Calculated properties

When SnCdO2 (P4mm) is calculated with mBJ, the mean electron mass is 0.42 m_e.

When GeSi6C7 (I-4m2) (-3% biaxial strain in the (100) plane, other dimensions held) is calculated with MACE-MPA-0+D3(BJ) (machine-learned potential), the energy relative to the unstrained cell is 34.99 meV/atom and the mean in-plane stress, positive in tension is -18.89 GPa.